Calculated properties

With DFT (r2SCAN), we obtain for ScOF [Fddd] an incompressibility of 165 GPa.
Calculations on GaO6TaZr [P4_2nm] with PBE+D3 yield a density ρ of 6.94 g/cm^3.
Calculations on As2F13HHg [P2_1/c] with DFT (r2SCAN) yield an average volume per atom of 13.7 Å³/atom.
Calculations on Cs2Ni4As3P [P4mm] with DFT-PBE yield a density ρ of 5.48 g/cm^3, a decomposition energy ΔEd (compound minus competing phases) of 23 meV atom⁻¹, a cohesion energy of 3.70 eV atom⁻¹ and a N(EF) of 0.52 per eV per atom.
With r²SCAN+rVV10, we obtain for CaTe [P6_3/mmc] an E_f of -1.88 eV atom⁻¹. In experiments on CaTe (Fm-3m), the formation enthalpy is -63 kcal/mol.
With PBEsol, we obtain for InSe: monolayer InSe with 3 O and 1 Se added, structure 20d390 an energy relative to the starting structure of -0.24 eV.
Calculations on ScMg2Al20 [Amm2] (no spin) with DFT (r2SCAN) yield an E_f of -0.06 eV atom⁻¹.
With PBEsol, we obtain for Si: the Si(001) surface with 1 Ge, 1 O, 1 Si and 3 H added, structure c1d3f7 an energy relative to the starting structure of -3.46 eV.
With r²SCAN+rVV10, we obtain for Au2Th [P6/mmm] a total magnetic moment per atom of 0.00 μ_B/atom.
With DFT-PBE, we obtain for Ag/Ag(100) (ε = +2%, T = 360 K, F = 30 ML/s) a step-down diffusion barrier of 0.453 eV.
With DFT (r2SCAN), we obtain for Ir2NiOs [I-4m2] a density ρ of 19.69 g/cm^3, a decomposition energy ΔEd (compound minus competing phases) of 112 meV atom⁻¹, a cohesion energy of 6.66 eV atom⁻¹ and a N(EF) of 1.08 per eV per atom.
Calculations on the Al contact on Si(110) with 1 monolayers of ZnS in between with PBEsol line-up and work functions (HSE06 valence edge cancels) yield a Schottky pinning parameter S of 0.16.